- Sn3S2Se4 (P3m1), -1% [0001] uniaxial strain: r2SCAN+D3(BJ) lowest zone-center optical phonon frequency (negative if imaginary) 20.88 cm^-1
- Al4AsSb3 (P3m1): BEEF-vdW lowest zone-center optical phonon frequency (negative if imaginary) 43.21 cm^-1
- Ta4Mo3 (P6/mmm), cell parameters taken from Ta4Cr3: PBEsol lowest zone-center optical phonon frequency (negative if imaginary) 108.0 cm^-1
- PdNi2AgSn2 (Cmmm), (100)-plane biaxial strain: +0.8%: r²SCAN lowest zone-center optical phonon frequency (negative if imaginary) 32.62 cm^-1
- InAl4Sb5 (I-4): SevenNet-l3i5 (machine-learned potential) lowest zone-center optical phonon frequency (negative if imaginary) 56.72 cm^-1
- Be2Si2P3Sb (C2): PET-OMat-S (machine-learned potential) lowest zone-center optical phonon frequency (negative if imaginary) 134.4 cm^-1
- AlScIn2N4 (C2/m): PBEsol lowest zone-center optical phonon frequency (negative if imaginary) 129.0 cm^-1, one-third of the trace of the high-frequency dielectric tensor 8.517, isotropic average of the lattice thermal conductivity tensor at 300 K 7.163 W m⁻¹ K⁻¹, direction-averaged lattice contribution to the thermal conductivity at 300 K with every element isotopically pure 7.167 W m⁻¹ K⁻¹, direction-averaged n(0) 2.918
- AgAuSn2 (P4/mmm), cell parameters taken from AgInSn2: r²SCAN lowest zone-center optical phonon frequency (negative if imaginary) -39.87 cm^-1
- Ba2CrVSO5 (I4mm): PBEsol (remark: not the ground state) lowest zone-center optical phonon frequency (negative if imaginary) -179.8 cm^-1
- GaSCl (R3m): r2SCAN+D3(BJ) lowest zone-center optical phonon frequency (negative if imaginary) 64.98 cm^-1, isotropic average of the lattice thermal conductivity tensor at 300 K 5.743 W m⁻¹ K⁻¹, κ_lat ⊥ c at 300 K 7.830 W m⁻¹ K⁻¹, direction-averaged lattice contribution to the thermal conductivity at 300 K with every element isotopically pure 5.911 W m⁻¹ K⁻¹
- SrSe4 (C2/c): PBEsol lowest zone-center optical phonon frequency (negative if imaginary) 36.20 cm^-1
- PdPtH6 (R-3), (10-10)-plane biaxial strain: +1.6%: PBEsol lowest zone-center optical phonon frequency (negative if imaginary) 102.5 cm^-1
- BaNi2P2 (I4/mmm), at 4.5 GPa: CHGNet 0.3.0 (machine-learned potential) lowest zone-center optical phonon frequency (negative if imaginary) 88.53 cm^-1
- In5GaAs6 (P-4m2): r²SCAN lowest zone-center optical phonon frequency (negative if imaginary) 40.43 cm^-1, κ_lat ⊥ c at 300 K 17.45 W m⁻¹ K⁻¹
- SnSi3Ge4 (P3m1), at 0.5 GPa: r²SCAN lowest zone-center optical phonon frequency (negative if imaginary) 48.85 cm^-1
- chalcopyrite-type ZnSnSb2, -2% [110] uniaxial strain: PET-MAD-S 1.6+D3(BJ) (machine-learned potential) lowest zone-center optical phonon frequency (negative if imaginary) 55.24 cm^-1
- AcHgO6I (P312), (0001)-plane biaxial strain: -1.5%: r²SCAN lowest zone-center optical phonon frequency (negative if imaginary) -45.08 cm^-1, one-third of the trace of the high-frequency dielectric tensor 3.794, direction-averaged n(0) 1.948, optical birefringence (extraordinary minus ordinary) -0.120
- Si2N2O (Cmc21): PBEsol lowest zone-center optical phonon frequency (negative if imaginary) 177.9 cm^-1, isotropic average of the lattice thermal conductivity tensor at 300 K 76.66 W m⁻¹ K⁻¹, direction-averaged lattice contribution to the thermal conductivity at 300 K with every element isotopically pure 77.81 W m⁻¹ K⁻¹
- Ba3SrGe2Te8 (Pm): PET-OMat-S (machine-learned potential) lowest zone-center optical phonon frequency (negative if imaginary) -32.70 cm^-1
- ScPdAg (Cmcm), +3% [010]/[100] shear strain: PBEsol lowest zone-center optical phonon frequency (negative if imaginary) 59.82 cm^-1
- Ti2ZnN (P63/mmc): AM05 lowest zone-center optical phonon frequency (negative if imaginary) 89.16 cm^-1
- CrB-type NbB, (001)-plane biaxial strain: +1.6%: optB88-vdW lowest zone-center optical phonon frequency (negative if imaginary) 199.9 cm^-1
- Cd4ZnSTe4 (R3m), (11-20) plane strained biaxially by -1.5%, remaining dimensions unchanged: r²SCAN lowest zone-center optical phonon frequency (negative if imaginary) 20.48 cm^-1
- YTa2Ru3 (P4/mmm): PBEsol lowest zone-center optical phonon frequency (negative if imaginary) 65.58 cm^-1, ρ_ph(300 K) in the ab plane 45.35 μΩ cm, c-axis ρ_e-ph at 300 K 42.30 μΩ cm, electron-phonon coupling strength λ 0.579, electron MFP at 300 K 5.138 nm